Simulation summary

When substitutional C on the Si site near the Si₃N₄ surface covered with SiO₂ (1.8 Å into the amorphous SiO2 from interface 2, at a site bonded to 1 N + 3 O) is calculated with TASK (remark: one site in one model; shallow levels aren't counted; includes a wider rearrangement of the stack; its depth differs with its charge), the stable charge state at the VBM of amorphous Si₃N₄ is 0.00 e and the equilibrium defect charge in the n-type limit, EF = EC of amorphous Si₃N₄ is -2 e.